Calculated properties

Q: What does rev-vdW-DF2 give for solid Fe2(iPr-amd)4 (molecular crystal, SG C2/c, 2 f.u./primitive cell)?
A: The ρ is 1.219 g/cm³ and the lattice repeat distance along the unique axis is 9.560 Å.

Q: What does PBEsol give for amorphous solid Ru30Si45N25 (quenched from the melt) (remark: a learned potential made the glass)?
A: The mass density is 6.03 g/cm³.